{"formula": "tetragonal RbLaHf₂O₆", "sg": "P4/mmm", "xc": "PBE", "remark": "doubtful", "m_e* [m_0]": 1.10}
{"formula": "trigonal MgIn₂HfO₆", "sg": "P3̄m1", "case": "[112̄0] axis strained uniaxially by +0.75%", "xc": "r2SCAN", "remark": "doubtful", "harmonic mean of the directional hole effective masses [m_0]": 1.695}